Computed values

With r2SCAN+rVV10, we obtain for 3R-CaSi2 a total magnetic moment per atom of 0.00 μB/atom. With DD-r2SCANH with spin-orbit coupling, we obtain for AgSnCl3 [R3c] a DD-r2SCANH minimum direct gap minus fundamental gap of 0.15 eV. With r2SCAN meta-GGA, we obtain for Ca(OH)F [#198] a calculated band gap Eg of 6.20 eV. With r2SCAN, averaged at 300 K, we obtain for BaMn2Sb2 [#139] an avg. mh* of 0.81 m₀.